bare TiN(100), N atom (bonded to H and 2 C) of intact adsorbed imidazole, coverage 0.86 per nm² by PBEsol ΔSCF on r²SCAN+rVV10 geometries (remark: its lab check passed, but had no case like this; the hole is probably overscreened in this small cell; a charge-transfer final state, so the main line may lie higher) → N 1s binding energy (referenced to the Fermi level, calibrated to one measured line) 401.89 eV, EB(N 1s) − EB(substrate N 1s) 4.45 eV